Crystal  Space group  System  Functional  Remark  Result
low-density amorphous InGaZnO4 (5.24 g/cm³)  -  O atom (bonded to 2 In and 1 Zn at 1.85 to 2.10 Å), defect-free, melt-quenched sample 3  LAK on r2SCAN geometries  such values missed their lab check; a learned potential made the glass  ¹⁷O NMR quadrupolar coupling parameter C_Q 4.26 MHz
rutile tin dioxide  -  palladium interstitial, best-case growth conditions for incorporation, μ_Pd = 0 eV with the elemental standard state as zero  r2SCAN with HSE06 band edges  a lower state may be missing; an unsure finite-size correction; not checked against measurements  formation energy (charge +4, Fermi level at VBM) -2.49 eV; formation energy (charge +3, Fermi level at VBM) -1.78 eV
reaction HBr* → Br* + H* on Si-terminated C54-TiSi2(111) precovered with 8.8 Br per nm²  -  surface cell area 1.36 nm²  rev-vdW-DF2  this method missed its lab check on clean surfaces' barriers; the layer has a lower arrangement that the search missed; the surface itself rearranges; the layer rearranges into a higher form than its reference, and a lower one may exist; the search may have missed a lower arrangement of the layer; may include a further rebuilding of the surface; the layer is metastable  transition-state energy referenced to the vapour-phase reactant 0.64 eV
gaseous ZnCl(O2CH)  -  name: chloro(formato)zinc  ωB97X-D3(BJ)  -  zero-point vibrational energy (ZPVE) 0.682 eV; harmonic frequency of the softest vibrational mode 78 cm^-1; maximum harmonic vibrational wavenumber 3125 cm^-1
hcp magnesium  P63/mmc, No. 194  monocrystalline, zero surface specularity, mean over crystallographic orientations  r2SCAN + a Boltzmann size-effect model  -  electrical resistivity as a 5 nm thin film at 295 K 13.2 μΩ·cm; electrical resistivity as a 10 nm thin film at 295 K 8.99 μΩ·cm; electrical resistivity as a 20 nm thin film at 295 K 6.62 μΩ·cm; electrical resistivity as a 50 nm thin film at 295 K 5.06 μΩ·cm
wurtzite aluminum nitride  P63mc, No. 186  migration of the zirconium interstitial, path: the lowest for long-range travel within one plane, charge +2  PBEsol  not checked against measurements  migration barrier 2.02 eV; migration volume ΔV_m = ∂E_m/∂P -2.8 Å³; dE_m/dε for in-plane biaxial strain, (001) plane (ε > 0 in tension) 47 meV/%; min. dE_m/dε over orientations (uniaxial stress ∥ [100], tensile ε > 0) -5 meV/%; max. dE_m/dε over orientations (uniaxial stress ∥ [100], tensile ε > 0) 50 meV/%
bromine-modified α-Al2O3(0001) (5.1 O/nm² of the bare surface replaced, each by 2 Br)  -  1.37 nm² surface cell  r2SCAN+rVV10  a rebuilt layer, which a real surface needn't reach; from a provisional projection  mean ICOHP of the intact Al–O back bonds before modification, for surface Al bonded to 1 Br of the added atoms -5.53 eV; back-bond strength as mean ICOHP after modification, intact Al–O bonds of surface Al bonded to 1 added Br -5.09 eV
pair of neutral S and Zn atoms in vacuum  -  lowest state identified, atoms colliding head-on, vs. initial relative kinetic energy  scalar-relativistic LDA  not checked against measurements  apsis of the collision at 1 eV 1.590 Å; apsis of the collision at 3 eV 1.515 Å; apsis of the collision at 10 eV 1.360 Å; apsis of the collision at 30 eV 1.154 Å; apsis of the collision at 100 eV 0.897 Å; apsis of the collision at 300 eV 0.691 Å
a-InGaO (In:Ga = 1:1)  -  O atom (neighbours Ga at 1.84 Å (which has 4 O), Ga at 1.92 Å (4 O), In at 2.25 Å (6 O); 2.44 Å from the defect) at interstitial H (charge -1; as H on metal; nearest metals Ga at 1.6 Å, Ga at 2.5 Å, Ga at 2.5 Å, In at 2.9 Å and Ga at 3.2 Å)  LAK on r2SCAN geometries  such values missed their lab check; a learned potential made the glass; usually not the lowest form at this charge  ¹⁷O NMR quadrupolar coupling parameter C_Q 3.57 MHz; η_Q 0.60
gaseous SiH(NSi2H6)  -  name: (disilylamido)hydridosilicon  ωB97X-D3(BJ)  -  zero-point vibrational energy (ZPVE) 1.787 eV
elementary step CH3O* → CH3* + O* on β-Mo2N(001) (Mo/N termination)  -  -  harmonic transition-state theory on optB88-vdW//rev-vdW-DF2  the same calculation in rev-vdW-DF2 missed its lab check on barriers  log10(k_1/s⁻¹), forward step, T = 200 °C -0.7; log10(k_1/s⁻¹), forward step, T = 300 °C 1.7; log10(k_1/s⁻¹), forward step, T = 400 °C 3.4; log10 of the reverse rate coefficient in s⁻¹ per surface site at 300 °C, for unit coverages of the reacting species -4.5
Al8Mo3  C2/m, No. 12  vacancy-mediated Al self-diffusion jump, migration between symmetry-equivalent Al sites at Wyckoff position 4i (closest atom: Al, 2.68 Å), jump length 2.71 Å, vector (0.26, 0, -0.08) in lattice coordinates, β = 101° setting  RPBE  not checked against measurements  migration barrier 0.43 eV